First-principles data

With HSE06, we obtain for F6 Mn1 Zr1 (Fm-3m, #225) (on the lattice of MnTiF6) (remark: without LO-TO splitting) a highest zone-center phonon frequency of 745 cm-1.
Calculations on Cu3 Pt1 (Pm-3m, #221) (-1.2% biaxial strain in the (001) plane) with r2SCAN yield a density of 12.91 g/cm³, a mean distance to the nearest neighbour of 2.573 Å, a shortest distance from Pt to its first shell of neighbours of 2.573 Å, a longest distance from Pt to its first shell of neighbours of 2.611 Å and a strain normal to the (001) plane of 1.690 %.
With r2SCAN, we obtain for Ag1 Cu1 F6 (R-3, #148) (-1.2% biaxial strain in the (11-20) plane) a lowest optical phonon at the zone centre (negative if imaginary) of 141.1 cm⁻¹.
Calculations on AgB (R-3m) with PBEsol (remark: doubtful) yield a mean Fermi velocity of 7.595 10⁵ m/s.